Simulation summary

PBEsol predicts that a Co-on-Fe substitution ($\mathrm{Co_{Fe}}$) in marcasite FeTe$_{2}$ (Pnnm) (12.5% Co doping) has a near-Fermi-level density of states (DOS, window half-width ≈ 0.4 eV) of 0.458 states/eV per atom.
LAK gives a neutral vacancy on the Si sublattice ($\mathrm{V_{Si}}$) (site 4 of 5) in Si$_{5}$C (P$\bar{6}$m2) (36-atom supercell) a near-Fermi-level density of states (DOS, window half-width ≈ 0.4 eV) of 0.170 states/eV per atom.
PBEsol predicts that Te substituting for Sb in CaZn2Sb2 (P-3m1) (1 in 12) has a near-Fermi-level density of states (DOS, window half-width ≈ 0.4 eV) of 0.163 states/eV per atom.
optB88-vdW predicts that ordered W$_{0.25}$Mo$_{0.75}$N (P3m1) has a near-Fermi-level density of states (DOS, window half-width ≈ 0.4 eV) of 0.382 states/eV per atom.
AM05 predicts that a Hf-on-Zr substitution ($\mathrm{Hf_{Zr}}$) (14-fold site) in NiZr$_{6}$Te$_{2}$ (P$\bar{6}$2m) (5.56% Hf doping) has a near-Fermi-level density of states (DOS, window half-width ≈ 0.4 eV) of 0.690 states/eV per atom.
LDA gives the neutral Pt vacancy (V_Pt) (next to 1 S, 3 Se and 2 Te) in monoclinic Pt3TeSSe4 (Cm, #8) (27 atoms per supercell) (remark: doubtful: the cell, or its vacuum, may be too small for this result) a near-Fermi-level density of states (DOS, window half-width ≈ 0.4 eV) of 0.253 states/eV per atom.
WC gives As substituting for Se (next to 3 Ti) in TiHfSe4 (P-3m1) (25% As) a near-Fermi-level density of states (DOS, window half-width ≈ 0.4 eV) of 0.398 states/eV per atom.
PBE gives Al$_{2}$Cu$_{3}$Co (R$\bar{3}$m) a near-Fermi-level density of states (DOS, window half-width ≈ 0.4 eV) of 0.740 states/eV per atom, a spin polarization P close to the Fermi level of -33.82 % and a maximum site-projected spin moment of 0.958 μB.